DFT results

Task: estimate the r2SCAN result for NdSF in P4/nmm.
Answer: weighted surface energy of the Wulff shape 0.76 J/m^2, Wulff area fraction of the main facet family 43 %, ECS flatness 1.3, particle elongation (Gibbs–Wulff construction) 1, Wulff shape sphericity Ψ 0.91 and E<sub>form</sub> (5 nm NP) -3.251 eV per atom